Calculated properties

formula  symmetry  system  theory  Curie point from a fit to magnetic orderings [K]  experimental value
monoclinic perovskite BiMnO3  C2/c  transition: Curie  r²SCAN+U fit to orders, Monte Carlo  393  Curie temperature = 106 K (monoclinic C2/c)
RaNiMn2O6  Cm  transition: Curie  r²SCAN+U fit to orders, Monte Carlo  43  -